{"formula": "NbNiGe", "sg": "P63mc, #186", "case": "at the lattice parameters of ZrNiGe", "xc": "r²SCAN", "out-of-plane (c-axis) ρλ product [10⁻¹⁶ Ω m²]": 9.595}
{"formula": "Pb4SSe2Te", "sg": "P2/m, #10", "xc": "PET-OMat-S (machine-learned potential)", "formation energy per atom [eV/atom]": -0.5}
{"formula": "Ti2InSb3", "sg": "P-4m2", "xc": "r²SCAN", "out-of-plane (c-axis) ρλ product [10⁻¹⁶ Ω m²]": 64.96}
{"formula": "CoNiSi2", "sg": "P4mm", "xc": "rMS-RPBEl", "density of states N(E) averaged over approximately E_F ± 0.2 eV [states/eV per atom]": 0.498, "mean Fermi speed [10⁵ m/s]": 3.245}
{"formula": "BaLaCd2Sn2", "sg": "P-3m1, #164", "case": "at the lattice parameters of BaLaAu2Sn2", "xc": "r²SCAN", "out-of-plane (c-axis) ρλ product [10⁻¹⁶ Ω m²]": 99.21}
{"formula": "CsRbHfCl6", "sg": "F-43m, #216", "xc": "HSE", "calculated band gap E_g [eV]": 5.1}
{"formula": "Au2InAlS2Se2", "sg": "C2", "case": "-2% biaxial strain in the (010) plane", "xc": "GGA-PBEsol", "remark": "without LO-TO splitting", "highest Γ-point phonon frequency [1/cm]": 455}
{"formula": "HfAuNiZn", "sg": "F-43m, #216", "xc": "HSE", "volume per atom [Å³/atom]": 16}
{"formula": "LuTlSSe", "sg": "P-6m2, #187", "xc": "MS-PBEl", "volume per atom [Å³/atom]": 27}
{"formula": "Hf2Sn", "sg": "Cmmm, #65", "xc": "r²SCAN+rVV10", "volume per atom [Å³/atom]": 21}
{"formula": "K3Na6As2P", "sg": "Immm, #71", "xc": "r²SCAN", "volume per atom [Å³/atom]": 24}
{"formula": "BaInGe", "sg": "P3m1, #156", "xc": "r²SCAN", "formation energy per atom [eV/atom]": -0.6}
{"formula": "Ba2Lu2O5", "sg": "P4/mmm, #123", "case": "at 4 gigapascals", "xc": "GGA-PBEsol", "calculated minimum direct band gap [eV]": 2.135}
{"formula": "YZrAl4", "sg": "F-43m", "xc": "LDA", "density of states N(E) averaged over approximately E_F ± 0.2 eV [states/eV per atom]": 0.352}
{"formula": "RaSr2Se3", "sg": "P-3m1", "case": "+1% biaxial strain in the (11-20) plane", "xc": "r²SCAN", "calculated minimum direct band gap [eV]": 2.944}
{"formula": "B4P2AsSb", "sg": "Amm2", "xc": "GGA-PBEsol", "lowest zone-centre optic mode frequency (negative when imaginary) [1/cm]": 111.5}
{"formula": "Zr6Cr3IrPt2", "sg": "Cmmm, #65", "xc": "HSE", "remark": "doubtful", "formation energy per atom [eV/atom]": -0.4}
{"formula": "BaSnTeO6", "sg": "P-6c2, #188", "xc": "HSE", "calculated band gap E_g [eV]": 4.4}
{"formula": "CaAuLi", "sg": "Imm2, #44", "case": "at 4.5 gigapascals", "xc": "r²SCAN", "lattice parameter a [Å]": 4.374, "unit-cell parameter b [Å]": 7.274, "length of lattice vector c [Å]": 7.557, "volumetric mass density [g/cm3]": 6.740, "⟨d_NN⟩ [Å]": 2.727, "d_min(Li–first shell) [Å]": 2.555}
{"formula": "KSrP", "sg": "F-43m, #216", "xc": "vdW-DF2", "formation energy per atom [eV/atom]": -0.8}
{"formula": "LiRh2NiC", "sg": "P4/mmm, #123", "case": "at the lattice parameters of MgRh2NiC", "xc": "MACE-MPA-0 (machine-learned potential)", "remark": "without LO-TO splitting", "highest Γ-point phonon frequency [1/cm]": 467}
{"formula": "ZrNb2ReS8", "sg": "P3m1", "xc": "HSE06+D3(BJ)", "calculated band gap E_g [eV]": 0.0}
{"formula": "KNaPH", "sg": "P3m1, #156", "xc": "r²SCAN", "lattice parameter a [Å]": 4.967, "length of lattice vector c [Å]": 4.318, "volumetric mass density [g/cm3]": 1.693, "⟨d_NN⟩ [Å]": 2.178}
{"formula": "Mg3Cd3S5Se", "sg": "P3m1, #156", "xc": "GGA-PBEsol", "formation energy per atom [eV/atom]": -1.0}